Calculated properties

- Al2AsP [R-3m]: PBE bulk modulus 91 GPa